DFT results

formula	space group	functional	result
In8IrY2	P4/mmm	DFT-r2SCAN	worst-axis ρ_0λ 28.7 ×10⁻¹⁶ Ω m²
Cu2RhFe	I-4m2	DFT-r2SCAN	worst-axis ρ_0λ 14.0 ×10⁻¹⁶ Ω m²; spin polarisation of the current 57 %